{"compound": "ErNbO4", "space_group": "I41/amd", "method": "r2SCAN", "calculated density [g/cc]": 6.31, "E_compound − E_competing phases [meV/atom]": 131}